WTi3O8 in Cmmm by WC => density of states N(E) averaged over approximately E$_F$ ± 0.4 eV 0.488 states/eV per atom
rhombohedral MgTi$_4$O$_8$ in R$\bar{3}$m by GFN1-xTB (tight binding) => density of states N(E) averaged over approximately E$_F$ ± 0.4 eV 0.723 states/eV per atom
orthorhombic InAg$_3$O$_2$ in Pmma by PBE => density of states N(E) averaged over approximately E$_F$ ± 0.4 eV 0.177 states/eV per atom
trigonal BrCu2Sb in P3m1, with the lattice vectors of Cu2AsBr by PBEsol+D3 => density of states N(E) averaged over approximately E$_F$ ± 0.4 eV 0.343 states/eV per atom
trigonal W$_2$MoReS$_8$ in P3m1, +3% [1$\bar{1}$00]/[0001] shear strain by r2SCAN+D3(BJ) => density of states N(E) averaged over approximately E$_F$ ± 0.4 eV 0.277 states/eV per atom, elastic strain energy 0.886 meV/atom, stress in shear 0.510 GPa
α-Fe2O3 in R-3c, no spin by LAK => density of states N(E) averaged over approximately E$_F$ ± 0.4 eV 1.235 states/eV per atom
rhombohedral IrCo in R$\bar{3}$m, -2.4% (11$\bar{2}$0) biaxial strain, out-of-plane dimension fixed by PBEsol => density of states N(E) averaged over approximately E$_F$ ± 0.4 eV 1.245 states/eV per atom, maximum local spin moment 1.290 μB, elastic strain energy 35.02 meV/atom, average in-plane stress (tensile positive) -19.89 GPa
hexagonal Ti$_3$V$_2$Ge$_3$ in P6$_3$/mcm, +1.6% uniaxial deformation along [0001] by PBE+D2 => density of states N(E) averaged over approximately E$_F$ ± 0.4 eV 0.764 states/eV per atom
tetragonal Ru$_2$PtNi$_9$ in P4/mmm by PBEsol => density of states N(E) averaged over approximately E$_F$ ± 0.4 eV 1.525 states/eV per atom, spin polarisation in the vicinity of the Fermi level -29.29 %, maximum local spin moment 1.028 μB
trigonal CuZnO$_2$ in P3m1, +2.25% [1$\bar{1}$00]/[0001] shear strain by PBEsol => density of states N(E) averaged over approximately E$_F$ ± 0.4 eV 0.697 states/eV per atom, elastic strain energy 0.390 meV/atom, stress in shear 0.486 GPa
monoclinic TaPt$_4$S$_{10}$ in C2/m, -3% (100) biaxial strain by PBE+D3(BJ) (remark: doubtful) => density of states N(E) averaged over approximately E$_F$ ± 0.4 eV 0.259 states/eV per atom
tetragonal Re$_2$MoO$_9$ in P4/mmm by LDA => density of states N(E) averaged over approximately E$_F$ ± 0.4 eV 0.173 states/eV per atom
La4C2N5 in C2/m, on the lattice of La4B2N5 by r2SCAN+D4 => density of states N(E) averaged over approximately E$_F$ ± 0.4 eV 0.266 states/eV per atom
CoNi7Ge4Si4 in Pm, -2% biaxial strain in the (010) plane by r2SCAN => density of states N(E) averaged over approximately E$_F$ ± 0.4 eV 0.278 states/eV per atom, elastic strain energy 6.052 meV/atom, average in-plane stress (tensile positive) -3.974 GPa
trigonal ReS4V in P-3m1, (0001)-plane biaxial strain: +0.5% by PBE+D3(BJ) => density of states N(E) averaged over approximately E$_F$ ± 0.4 eV 0.686 states/eV per atom, spin polarisation in the vicinity of the Fermi level -6.96 %, maximum local spin moment 0.563 μB, elastic strain energy 0.363 meV/atom, average in-plane stress (tensile positive) 0.777 GPa
MnFeNi2 in P4/mmm by r2SCAN => density of states N(E) averaged over approximately E$_F$ ± 0.4 eV 0.645 states/eV per atom, maximum local spin moment 3.406 μB